compound	symmetry	method	result	measured
tetragonal AuBaCuSn2	I-4m2, no. 119	r2SCAN	calculated band gap 0.0 eV	-
cubic Ag3RbSe4Ti	P-43m, no. 215	r²SCAN+rVV10	electron density of states mass 0.54 m_e; effective density of conduction states at 300 K 1e+19 per cm³; distance to the next conduction band 0.25 eV; hole mass 0.78 m_e; hole density of states mass 2.0 m_e; effective density of valence states at 300 K 7e+19 per cm³	-
PbS	P63/m	r²SCAN+rVV10 shifted to the HSE06 gap	refractive index at long wavelengths 3.12; electronic permittivity 9.72; refractive index at 589 nm 3.84; birefringence at long wavelengths 0.223; birefringence at 589 nm 0.335; onset of direct absorption at 1 per μm 2.28 eV	PbS (Fm-3m): refractive index 4.1 (bulk); PbS (rock-salt, Fm-3m): electronic permittivity 18.4
hexagonal Ga2SiTi3Zr3	P-62m, no. 189	r2SCAN	field gradient Vzz (Si) -0.91 ×10²¹ V/m²; field gradient's asymmetry (Si) 0.05	-
monoclinic C8H12BGaIN4S2	C2/m, no. 12	r²SCAN+rVV10	electron mass (at 8° from c) 0.82 m_e; electron mass (along b) 1.1 m_e; electron mass (at 8° from the normal to the bc plane) 1.5 m_e	-
monoclinic MoS8Ta3	Cm, no. 8	r²SCAN+rVV10	states at the Fermi level 0.23 per eV per atom	-
orthorhombic Ag3Cl8Pa	C222, no. 21	r²SCAN+rVV10	energy above hull 54 meV/atom; cohesive energy 3.61 eV/atom; density 4.37 g/cm³; formation energy with spin-orbit coupling -1.378 eV/atom	-
monoclinic C12H12NO2P	P21, no. 4	r²SCAN+rVV10 shifted to the HSE06 gap	refractive index at long wavelengths 1.75; electronic permittivity 3.06; refractive index at 589 nm 1.79; birefringence at long wavelengths 0.141; birefringence at 589 nm 0.158; Abbe number 27	-
cubic InPdRuZr	F-43m, no. 216	r2SCAN	reflectance (450 nm) 50 %; reflectance (550 nm) 47 %; reflectance (633 nm) 46 %; reflectance (650 nm) 47 %	-
monoclinic VZn	P21/m, no. 11	r2SCAN	formation energy 0.0 eV per atom	-
tetragonal Ga4Pt3Y2Zn	P-4m2, no. 115	r2SCAN	permittivity at 633 nm (ε1) -9.0; permittivity at 633 nm (ε2) 13	-
orthorhombic BaLiS3Sc	Cmcm, no. 63	r2SCAN	electrons per atom (filled shells, Ba 5p) 6.0; band centre from the valence band top (filled shells, Ba 5p) -12.12 eV; electrons per atom (filled shells, Sc 3d) 1.6; electrons per atom (filled shells, S 3p) 5.1; band centre from the valence band top (filled shells, S 3p) -1.83 eV	-
hexagonal Co3PtSc2	P63/mmc, no. 194	r2SCAN	states at the Fermi level 0.49 per eV per atom	-
CdGaBr5	C2/c	r²SCAN+rVV10	electron density of states mass 0.33 m_e; effective density of conduction states at 300 K 4.8e+18 per cm³; distance to the next conduction band 1.35 eV; hole mass 3.8 m_e; hole density of states mass 4.6 m_e; effective density of valence states at 300 K 2.5e+20 per cm³	-
tetragonal AlCaPt2Sc	I-4m2, no. 119	r2SCAN	unscreened plasma energy of free electrons 4.13 eV; lowest plasmon 12.97 eV; plasmonic quality −ε1/ε2 at 633 nm 0.06; sunlight absorbed by an opaque piece 46 %; daylight through a 10 nm film 40 %; width of hyperbolic range 0.00 eV	-
monoclinic Ag5FS2	Cm, no. 8	HSE06	calculated band gap 0.0 eV	-
EuBi2O4Cl	P4/mmm	r2SCAN	largest spin moment within a sphere 6.00 μB	-
cubic Rh3Sc	Pm-3m, no. 221	r2SCAN	colour CIELAB (L*) 88; colour CIELAB (a*) -2; colour CIELAB (b*) 14; colour CIELAB (C*) 14	-
tetragonal B4PtY	I4/mmm, no. 139	r2SCAN	bulk modulus 207 GPa	-
cubic MgRh2V	Fm-3m, no. 225	r2SCAN	unscreened plasma energy of free electrons 2.52 eV; lowest plasmon 8.66 eV; sunlight absorbed by an opaque piece 41 %; daylight through a 10 nm film 19 %; mean interband ε2 from 800 to 2500 nm 44	-
monoclinic MgTe2Zn	Cm, no. 8	r²SCAN+rVV10	mean Bader basin volume (Mg) 7.4 Å³; mean Bader basin volume (Zn) 17.1 Å³; mean Bader basin volume (Te) 49.1 Å³	-
rhombohedral Ca2CdS6U	R3, no. 146	HSE06	calculated band gap 2.2 eV	-
Pb4SnSe5	R-3m	r²SCAN+SOC	valence spin splitting 0.00 meV; valence spin splitting coefficient α 0.00 eV Å; conduction spin splitting 0.00 meV; conduction spin splitting coefficient α 0.00 eV Å	-
monoclinic AgCl6Sr2	P21/c, no. 14	r²SCAN+rVV10	formation energy -2.1 eV per atom	-
orthorhombic FeNV3	Cmcm, no. 63	r2SCAN	states at the Fermi level per eV per atom of its element (V 3d) 0.91; states at the Fermi level per eV per atom of its element (Fe 3d) 0.80; states at the Fermi level per eV per atom of its element (N 2p) 0.043	-
cubic CaF6Rb2V	Fm-3m, no. 225	HSE06	sizes of the largest moments within atomic spheres (V) 2.28 μB	-
Cr4GeSe8	F-43m	r2SCAN	elastic constant (C11) 82.7 GPa; elastic constant (C12) 39.2 GPa; elastic constant (C44) 32.0 GPa	-
orthorhombic CaMgOS	Pca21, no. 29	r²SCAN shifted to the HSE06 gap	refractive index at 589 nm (along a) 1.99; refractive index at 589 nm (along b) 1.98; refractive index at 589 nm (along c) 2.00	-
tetragonal AgCuMg	P4/nmm, no. 129	r2SCAN	mean Bader charge (Mg) 1.56 e; mean Bader charge (Cu) -0.82 e; mean Bader charge (Ag) -0.73 e	-
hexagonal Au2MgScSi2	P-6m2, no. 187	r2SCAN	reflectance (450 nm) 48 %; reflectance (550 nm) 49 %; reflectance (633 nm) 46 %; reflectance (650 nm) 45 %	-
cubic CrF6K3	Fm-3m, no. 225	r²SCAN+U	mean spins with what they induce (Cr) 3 μB	-
cubic IrLaP	P213, no. 198	r2SCAN	shear modulus 32.0 GPa; Young's modulus 89.0 GPa; Poisson ratio 0.39; density 9.57 g/cm³; hydrostatic bulk modulus 135 GPa; universal anisotropy index 0.55	-